PdAu7 [Cmmm, #65], -3% uniaxial deformation along [100] / WC (remark: doubtful) / total energy per atom referenced to zero strain 2.624 meV/atom